Computed values

When Pb substituting for Sn (Pb(Sn)) in Sr2HfSnO6 (I4/m) (substitution level 1/4) is calculated with PBEsol, the substitution energy is 3.0 eV.
When P substituting for Sb (P(Sb)) in aurostibite (gold diantimonide) (substitution level 1/16) is calculated with PET-OMAD-S (machine-learned potential), the substitution energy is 0.4 eV.
When Hg substituting for In (Hg(In)) (site 2 of 3) in ordered In0.6Al0.4As (R3m) (substitution level 1/12) is calculated with r2SCAN, the substitution energy is 1.4 eV.
When Zn substituting for Tl (Zn(Tl)) in LiCa2Tl (Fm-3m) (substitution level 1/8) is calculated with PBEsol, the substitution energy is 1.0 eV.
We ran MACE-MPA-0 (machine-learned potential) on Te substituting for As in Al2AsSb (P-4m2) (1 in 8) and found that its substitution energy is 0.2 eV.
When Co substituting for Ni (Co(Ni)) in TiNiSi2 (Pmmm) (substitution level 1/8) is calculated with AM05 (remark: doubtful: it includes the strain energy of another functional's geometry), the substitution energy is 0.1 eV.
When Sb substituting for Se (Sb(Se)) in ordered SnS1.5Se0.5 (P3m1) (substitution level 1/4) is calculated with r2SCAN+D3(BJ), the substitution energy is 1.9 eV.
When Cd substituting for vanadium (Cd(V)) in VAl3O6 (R3) (substitution level 1/4) is calculated with revTPSS (remark: doubtful: it includes the strain energy of another functional's geometry), the substitution energy is 2.4 eV.
We ran r2SCAN on Sn substituting for Ga (Sn(Ga)) (site 2 of 3) in ordered In0.5Ga0.5N (Cm) (substitution level 1/9) and found that its substitution energy is 1.9 eV.
We ran PBEsol on W substituting for Nb (W(Nb)) (next to 4 C and 1 N) in Nb2Cr2CN (P4mm) (substitution level 1/8) and found that its substitution energy is 1.0 eV.
We ran PBE+D3(BJ) on Zn substituting for Sb in BiSbSeTe2 (R3m) (1 in 7) and found that its substitution energy is 0.4 eV.
When O substituting for C (O(C)) in Zr2CN (R-3m) (substitution level 1/7) is calculated with SevenNet-0 (machine-learned potential), the substitution energy is -3.4 eV.